DFT results

crystal	symmetry	system	theory	result
AlGaN2	P3m1	P3m1 order with 38% unlike pairs	PET-MAD-S 1.6+D3(BJ) (machine-learned potential)	mean atomic volume 10.8 Å³/atom
RuSe4	C2/m, monoclinic	+1.5% isotropic strain within the (001) plane	LDA	N(E) within ~0.2 eV of E_F 0.321 states/eV per atom